1. C2N2Se (Cmce): r²SCAN+rVV10 computed E_g 3.9 eV
2. ThCoNiH2 (P63/mmc): r2SCAN computed E_g 0.0 eV
3. monoclinic RbZn2VMoO8 (P21/c, No. 14): r2SCAN computed E_g 3.2 eV
4. PdO2 (P-3m1): HSE06 computed E_g 2.5 eV
5. monoclinic Cu3Sc2AlO6 (C2/m, No. 12): HSE06 computed E_g 3.5 eV
6. cubic Ti13Mo4Pt15N6 (Pm-3m, No. 221): r2SCAN computed E_g 0.0 eV
7. hexagonal LiSr2SiB3O9 (P63/m, No. 176): DD-r²SCANH with spin-orbit coupling computed E_g 8.6 eV
8. Rb3NdSb2O6 (P-3m1): r2SCAN (remark: 4f levels left out) computed E_g 3.3 eV
9. Re2GaAlSi2 (P4mm): HSE06 computed E_g 0.8 eV
10. hexagonal AcP (actinium phosphide) (P63/mmc, No. 194): HSE06 computed E_g 0.6 eV
11. tetragonal Ga2GeSe (I-42d, No. 122): r2SCAN computed E_g 0.8 eV
12. triclinic Lu3GeNb3WO16 (P1, No. 1): r²SCANh computed E_g 2.5 eV
13. hexagonal AlTi6O3 (P63/mmc, No. 194): r2SCAN computed E_g 0.0 eV
14. orthorhombic K3TaO4 (Pmn21, No. 31): HSE06 computed E_g 5.1 eV
15. monoclinic Hg3Cd4O6(OH)Cl (C2/m, No. 12): G0W0 with spin-orbit coupling computed E_g 2.5 eV
16. tetragonal Rh2ZnB2 (I4/mmm, No. 139): revTPSS computed E_g 0.0 eV
17. orthorhombic Pr2SeS2 (Pnma, No. 62): HSE06 (remark: 4f levels left out) computed E_g 1.2 eV
18. monoclinic Ga11AlO18 (Cm, No. 8): HSE06 computed E_g 4.4 eV
19. LaCuGeO (P4/nmm): r2SCAN computed E_g 0.0 eV
20. hexagonal BaRu21 (P-62m, No. 189): r2SCAN computed E_g 0.0 eV
21. triclinic Sc17RuTaMo2O36 (P1, No. 1): HSE06 computed E_g 1.7 eV
22. Ra4RuO6 (I4/mmm): HSE06 computed E_g 0.0 eV
23. rhombohedral Sr3Te2Br2 (R-3m, No. 166): HSE06 computed E_g 3.1 eV
24. monoclinic Zr3AsN3 (C2/m, No. 12): HSE06 computed E_g 0.6 eV
25. rhombohedral SiS2F12 (R-3, No. 148): DD-r²SCANH computed E_g 10.8 eV
26. triclinic LiLu15Ti7WO40 (P1, No. 1): r²SCANh computed E_g 3.8 eV
27. orthorhombic WRe2Fe2CoP3 (Pnma, No. 62): r2SCAN computed E_g 0.0 eV
28. La4Co3Si3 (Amm2): r2SCAN computed E_g 0.0 eV
29. rhombohedral Lu15In4HfN20 (R3m, No. 160): r2SCAN computed E_g 0.0 eV
30. monoclinic LiB4 (P2/m, No. 10): r2SCAN computed E_g 0.0 eV
31. oxammite ((NH4)2C2O4·H2O): HSE06 computed E_g 5.1 eV
32. monoclinic LiCu7Mo3O16(ClO4) (Pm, No. 6): r²SCANh computed E_g 2.3 eV